LAK on r²SCAN geometries run on amorphous indium gallium zinc oxide with an atomic ratio of In:Ga:Zn = 2:1:1, In atom (bonded to 6 O at 2.10 to 2.36 Å), melt-quench model no. 8, without defects (remark: such values missed their lab check, which had only other elements; a learned potential made the glass) finished: ¹¹⁵In NQCC (C_Q) = 133 MHz
PBEsol on HSE06 geometries run on aluminium nitride, Zr at the Al position next to a N vacancy defect, charge +1, spin 1/2, about Cs symmetry, nucleus: Zr with 4 N at 2.04 to 2.79 Å, part of the defect and with the most spin (remark: hardly checked against measurements for such a metal; much of the isotropic part may be the PAW potential's error; the isotropic part is numerically unsure by about 3 MHz; the orbital term is left out, and may be large; the isotropic part lacks core polarization) finished: ⁹¹Zr Fermi contact term A_iso = 21.8 MHz
rev-vdW-DF2//r²SCAN+rVV10 run on NiF2(110) surface, reaction Ni* + 2 F* + Si(CH3)3(OCH3)(g) → Ni vacancy + NiF(OCH3)(g) + SiF(CH3)3(g) at a top Ni atom (originally bonded to 5 F), 1.20 nm² supercell (remark: r2SCAN+rVV10 missed its lab check on which materials etch) finished: overall reaction energy, normalized per atom removed = 3.41 eV
rev-vdW-DF2//r²SCAN+rVV10 run on otherwise hydrogen-covered, 2×1-reconstructed (001) surface of silicon, reaction Ge2H5* + H* → GeH2* + GeH4(g) (elimination from an adsorbed fragment; the group's GeH3 leaves with the other site's H, and its Ge atom bonds to that site) at the two atoms of one dimer (Ge-Ge2H5 and Ge-H), cell area 2.36 nm² (remark: not checked against measurements) finished: activation energy, taken as the largest minimum-to-saddle rise = 2.08 eV